Calculated properties

* Fe2Hf3Si4 in C2/m, (010) surface, 3.9 Å film: r2SCAN average nearest-neighbour interatomic distance 2.453 Å, z_max − z_min of the slab's atomic positions 2.345 Å, minimum distance between any two atoms 2.338 Å
* Mg15Sc in P-6m2, #187: LDA D(E) averaged from about 0.4 eV below to about 0.4 eV above E_F 0.511 states/eV per atom
* half-Heusler TiNiSb, Co dopant on a Ni site, 1 of 8 replaced: PBEsol D(E) averaged from about 0.4 eV below to about 0.4 eV above E_F 1.212 states/eV per atom
* Sr2CaCu2 in P4/mbm, neutral Ar interstitial, 30-atom cell: r2SCAN largest displacement magnitude among host-lattice atoms 0.468 Å
* Cs2RuF2I3Br in Fmm2, #42: optB88-vdW calculated band gap 0.40 eV
* Ca5CoO6 in C2/m, #12, neutral Ca vacancy (site 1 of 3), periodic cell with 36 atoms: SOGGA11 net spin magnetization integrated over the cell 11 μB, largest single-site spin moment (m_max) 2.872 μB
* Au3Cu13 in Amm2, #38: HSE06 D(E) averaged from about 0.4 eV below to about 0.4 eV above E_F 0.225 states/eV per atom
* L1₂-ordered Pt3Ag, Ga dopant on a Pt site, 16.7% Ga-doped: LDA D(E) averaged from about 0.4 eV below to about 0.4 eV above E_F 0.544 states/eV per atom